{"compound": "BaSiO3", "space_group": "P212121", "system": "-2.4% biaxial strain in the (100) plane", "method": "CHGNet 0.3.0 (machine-learned potential)", "volume per atom [A^3/atom]": 16.3}